First-principles data

orthorhombic ScGe [Pnma], (001) slab, 8.1 Å film | MVS | electron work function: 4.0 eV
monoclinic ordered Hf₀.₂Zr₀.₈C [C2/m] | r²SCAN | electronic density of states near the Fermi level (within about 0.4 eV): 0.137 states/eV per atom
monoclinic CaMgF₄ [C2/c] | HISS | theoretical minimum direct band gap: 10.51 eV
tetragonal MnFe₇Pt₃Ni₃ [P4mm], Zn replacing Fe (ZnFe) (site 6 of 7), 14.3% Zn | r²SCAN | electronic density of states near the Fermi level (within about 0.4 eV): 0.640 states/eV per atom | spin polarization around the Fermi energy: -54.02 % | net μ_spin per cell: 24.93 μ_B | largest atomic spin magnetic moment: 3.540 μ_B
monoclinic NbTi₃O₈ [Cm], neutral O vacancy defect (VO) (site 3 of 8), 36-atom cell, from the pure elements | HSE06 (remark: doubtful: it includes the strain energy of another functional's geometry) | defect formation energy: 5.4 eV
cubic MgZrPdAg [F-43m], (110) slab, 13.9 Å film | r²SCAN | average nearest-neighbor distance ⟨dNN⟩: 2.705 Å | film thickness measured between the outermost atomic centers: 12.83 Å | minimum interatomic distance: 2.561 Å
monoclinic AgAu₂I₄ [C2] | PBEsol | volume: 33 Å^3/atom
monoclinic ordered Ge₀.₄Si₀.₆ [C2/c] | r²SCAN | volume: 21 Å^3/atom
In4PAsSb2 [I-42m], Sn substituting for In, 1 in 16 | AM05 (remark: doubtful: it includes the strain energy of another functional's geometry) | energy of substitution: 0.3 eV
Al4N3P [P3m1], neutral Al vacancy (site 3 of 4), 32-atom cell, from the pure elements | PBEsol | defect formation energy: 4.7 eV
HfNiP [P63/mmc], (11-20) surface, 3.7 Å film | MS-PBEl | electron work function: 4.0 eV
InBi3Te4 [I4/mmm], (100) surface, 9.6 Å film | HSE06 (remark: doubtful: it includes the strain energy of another functional's geometry) | γ_surf: 0.2 J m⁻²